Calculated properties

- slab model of the orthorhombic Pca21 HfO2 (101) surface (free-standing, 8 cation layers), polar axis [001], HCl-covered surfaces (1 HCl/36 Å² each): r2SCAN+rVV10 (remark: not checked against measurements; the bare film is only metastable; it may have no barrier to the lower form; sensitive to the arrangement of H; only metastable) change in ionisation energy from the bare film (from the bulk band edge, mean of both faces) 1.41 eV
- slab model of the orthorhombic Pca21 Hf0.5Zr0.5O2 (101) surface (free-standing, 8 cation layers), polarization along c, alternating Hf and Zr planes, 1 × (O²⁻ added at +P, O²⁻ taken off at −P) per 37 Å² cell: r2SCAN+rVV10 (remark: not checked against measurements; the bare film is only metastable; it may have no barrier to the lower form; only metastable) change in ionisation energy from the bare film (from the bulk band edge, mean of both faces) -0.34 eV